Computed values

Calculations on a freestanding (100)-oriented antipolar Pbca ZrO2 thin film with a thickness of 8 cation layers (indexed on a 10.1 × 5.3 × 5.1 Å cell, bare) with r²SCAN+rVV10 (remark: not checked against measurements) yield an avg. cation Bader charge, cation layer no. 1 from surface, avg. of both faces of 2.58 e, an avg. cation Bader charge, cation layer no. 2 from surface, avg. of both faces of 2.67 e, an avg. cation Bader charge, cation layer no. 3 from surface, avg. of both faces of 2.68 e and an avg. cation Bader charge, cation layer no. 4 from surface, avg. of both faces of 2.68 e.

Calculations on a rock-salt MgO supercell with 1 of its 16 Mg atoms replaced by Be ((001) film clamped to the lattice of TiN, space group Cm, pseudocubic axes a ≤ b) with DFT (LDA) (remark: the same calculation in PBEsol on the r2SCAN+rVV10 structure missed its lab check) yield an electronic dielectric constant along a of 3.15, a high-frequency dielectric constant along b of 3.15 and a c-axis electronic dielectric constant of 3.13.

Calculations on the point defect Fe_i in rhombohedral ZnInGaO4 (#160) with r²SCAN with HSE06 band edges (remark: a lower state may be missing; the guest may have taken a host atom's site; an unsure finite-size correction) yield a 0–0 transition energy for hole capture starting from charge state +2 of 2.16 eV, a reorganization energy for hole capture by the q = +2 defect of 1.45 eV and a spectral width of the emission at T = 300 K (h⁺ capture, initial q = +2) of 0.69 eV.

Calculations on the reaction HfI4 → HfI3* + I* at a full inhibitor layer of butanal (bound by butanal → C4H7O* + ½ H2; 4.0 per nm²) on clean W(110) (1.48 nm² cell, gas at 10 Pa) with transition-state theory on rev-vdW-DF2//r²SCAN+rVV10 (remark: not checked against measurements; from a constrained structure, not a true saddle; the inhibitors move aside, over an unknown barrier; the product can fall back, so it assumes a further step that takes 1 s; with estimated vibrations) yield a base-10 logarithm of the per-site net rate in s⁻¹ at 150 °C, assuming no competing reactions of -22.6, a base-10 logarithm of the per-site net rate in s⁻¹ at 250 °C, assuming no competing reactions of -19.9 and a base-10 logarithm of the per-site net rate in s⁻¹ at 350 °C, assuming no competing reactions of -18.9.

With transition-state theory on HSE06-D3(BJ)//r²SCAN+rVV10, we obtain for the etch step (*O)SiF3 + CH3F(g) → *OCH3 + SiF4(g) (CH3F breaking the last Si-O back bond; once the site has reacted with 2 HF) on amorphous SiO2 with 4.1 OH per nm² (at the Si that starts bonded to F at 1.56, F at 1.57, F at 1.57 and O at 1.60 Å, whose 1.60 Å bond breaks, 1.45 nm² cell) (remark: r2SCAN+rVV10 missed its lab check on barriers; one patch of a glass that a learned potential made; one site of one small amorphous model; the surface is metastable, as it has a lower form) a log10 reaction rate (s⁻¹ per free site, from gas, 1 Torr, 25 °C) of -33.5, a log10 reaction rate (s⁻¹ per free site, from gas, 1 Torr, 250 °C) of -18.4, a log10 reaction rate (s⁻¹ per free site, from gas, 1 Torr, 600 °C) of -10.2, a log₁₀[k(25 °C)/s⁻¹] for reaction from the adsorbed complex of -28.4, a log₁₀[k(250 °C)/s⁻¹] for reaction from the adsorbed complex of -11.4 and a log₁₀[k(600 °C)/s⁻¹] for reaction from the adsorbed complex of -2.3.

With ωB97X-D3(BJ), we obtain for gaseous TiCp(OMe) (name: (cyclopentadienyl)(methoxo)titanium) a minimum center–ligand bond length r(Ti–C) of 2.332 angstrom, a center-to-ligand d_max(Ti–C) of 2.398 angstrom, a Ti–O interatomic distance of 1.829 angstrom and a cyclopentadienyl–titanium–oxygen angle of 178 °.

With DFT-PBEsol, we obtain for the Mo_n cluster (n = 2) on Si(100)-(2×1) precovered with one OH + H pair per dimer, all OH on a single side of the dimer row (lowest form found, including any reaction with the surface) (remark: the same calculation in r2SCAN+rVV10 missed its lab check; an atom lies within the surface; includes the cost of raising sunken adatoms to the surface; it reacts with the surface, and a lower structure may well be missing) a binding energy per atom relative to isolated adatoms (positive = bound) of 0.30 eV.

With PBE0-D3(BJ) on r²SCAN+rVV10 geometries, we obtain for the reaction Si-O + H2O → Si-OH + H-O of one molecule with one Si-O bond in organosilica glass (SiCOH) with Si:CH3 = 3:1 (model composition Si30C10O55H30) (at one 1.63 Å bond picked for a low product, with the attacked Si bonded to 3 O and 1 C, and the leaving O to 2 Si at an angle of 151° to the bond) (remark: barely checked against measurements; the glass is a bond-switching model; probably about 0.2 eV too low, to judge by coupled cluster on molecules) an E(TS) − E(free molecule) − E(empty glass) of 1.09 eV and an activation energy Ea from the lowest-energy pre-reaction state at the bond of 1.00 eV.

With RPBE, we obtain for S at the coincidence interface of Ir(111) with Ti(0001) (one solute atom per 1.02 nm², matched at 16:13 surface cells, rotated by 13.9°, Ti strained by 2.7% and 2.7%) (remark: the same calculation in r2SCAN missed its lab check; an idealized interface, with no sites tried inside the Ti; the interface's composition is only metastable; a lower structure may exist; a lower, rearranged form isn't counted; the conductor would break within itself first) a Rice-Wang change in cleavage work per impurity atom (negative when embrittling), impurity left on the Ti side of the cleaved interface of -4.52 eV.

With ωB97M-V//PBE0-D3(BJ), we obtain for the gas-phase reaction ZnI2 → Zn + I2 (remark: not checked against measurements) a reaction enthalpy ΔrH at T = 298 K of 268.7 kJ/mol.

Calculations on a shorted capacitor of tetragonal (P4mm) PbTiO3 (001) between Pt(001) electrodes (17 cation planes thick, ending in PbO, at -2% biaxial strain, fcc Pt strained to fit the film, abrupt single-domain model) with PBEsol with a finer k-mesh on r²SCAN+rVV10 geometries (remark: the same calculation in r2SCAN+rVV10 missed its lab check; includes any change in the interface's bonding) yield an n-type Schottky barrier for P away from the electrode relative to P toward it of 0.62 eV.

With scalar-relativistic r²SCAN, we obtain for an isolated pair of neutral Xe and Cs atoms (lowest electronic state found) a relative energy E_rel of the second-lowest vs. the lowest electronic configuration found at 0.35 Å of 0.01 eV, a relative energy E_rel of the second-lowest vs. the lowest electronic configuration found at 0.5 Å of 0.91 eV, a relative energy E_rel of the second-lowest vs. the lowest electronic configuration found at 0.8 Å of 0.07 eV, a relative energy E_rel of the second-lowest vs. the lowest electronic configuration found at 0.9 Å of 0.41 eV, a relative energy E_rel of the second-lowest vs. the lowest electronic configuration found at 1 Å of 0.90 eV and a relative energy E_rel of the second-lowest vs. the lowest electronic configuration found at 1.1 Å of 0.03 eV.

Calculations on the point defect F_C in 4H-SiC (#186) (on the quasi-cubic site of C, net spin 0 μB at charge +3 and 1 μB at charge +2, in a metastable form at charge +3) with HISS (remark: one charge is never the lowest (negative U); this method missed its lab check) yield an ε(3+/2+) − Ev of 1.60 eV and an Ec − ε(3+/2+) of 2.09 eV.

With HSE06 + Boltzmann transport with a constant mean free path, we obtain for rhombohedral NiTe (#166) (r2SCAN structure) (remark: the same calculation in r2SCAN missed its lab check; without dispersion, so weakly bound layers or chains may lie too far apart) a normal Hall coefficient at 295 K (low field along a, negative for n-type conduction) of 1.56 ×10⁻¹⁰ m³/C, an ordinary Hall coefficient R0 in the low-field limit (T = 295 K, H ∥ c, negative for electrons) of 2.45 ×10⁻¹⁰ m³/C and an orientationally averaged weak-field ordinary Hall coefficient at 295 K of 1.85 ×10⁻¹⁰ m³/C.

With DFT-PBEsol, we obtain for grain boundary self-diffusion along the (11-21)[1-100] symmetric tilt boundary in hcp Ti (remark: the same calculation in r2SCAN missed its lab check) a vacancy migration barrier along [1-100] (Ti vacancy) of 0.17 eV, a vacancy migration barrier along [11-2-6] (Ti vacancy) of 0.17 eV and an Em of the Ti self-interstitial along [1-100] of 0.47 eV.

With a collision-limit estimate on ωB97M-V//PBE0-D3(BJ) with Lindemann falloff, we obtain for the gas-phase reaction Ru(dmbd)(CO)3 → Ru(CO)3 + dmbd (dmbd: 2,3-dimethylbutadiene) (remark: not checked against measurements) an upper bound on the rate constant as log10(k/s⁻¹), 300 °C, 100 Pa N2 of -5.0.